hybrid DFT (HSE06) run on near-interface O vacancy with 2 incorporated H atoms in an amorphous Al2O3/bixbyite In2O3(001) stack, 2.4 Å inside the bixbyite In2O3 layer, measured from interface 1 (remark: one site in one model; a metastable level; the passivant doesn't stay bonded at the defect; a nearby site is lower; a lower state of another sort isn't counted; its depth differs with its charge; this method missed its lab check) finished: +4/+3 thermodynamic transition level with respect to the VBM of bixbyite In2O3 = 2.56 eV